Simulation summary

Within HSE06 hybrid DFT, K$_3$LiCuSiAs$_3$ (P2$_1$/m) is found to have a calculated band-gap energy of 1.03 eV. Mg$_3$VS$_4$ (Pm$\bar{3}$m) (start: r²SCAN) was studied in DFT (r2SCAN), where its E$_g$ (r2SCAN starting point of G0W0) equals 1.89 eV. Within r2SCAN+D4, the (01$\bar{1}$4) facet of Li$_6$BiTe$_2$ (P$\bar{3}$m1) is found to have an E$_{vac}$ − E$_F$ of 3.81 eV. NbBe$_2$C$_2$ (P$\bar{3}$m1) was studied in r2SCAN meta-GGA, where its mean atomic volume equals 8.6 Å³/atom.